Calculated properties

Within ωB97X-D3(BJ), gaseous TiF3⁺ (singlet, cation of: titanium trifluoride) is found to have a harmonic wave number ν̃ of vibration 1 of 6 in order of increasing energy of 146 cm⁻¹, a harmonic wave number ν̃ of vibration 2 of 6 in order of increasing energy of 215 cm⁻¹, a harmonic wave number ν̃ of vibration 3 of 6 in order of increasing energy of 220 cm⁻¹, a harmonic wave number ν̃ of vibration 4 of 6 in order of increasing energy of 831 cm⁻¹, a harmonic wave number ν̃ of vibration 5 of 6 in order of increasing energy of 915 cm⁻¹ and a harmonic wave number ν̃ of vibration 6 of 6 in order of increasing energy of 915 cm⁻¹.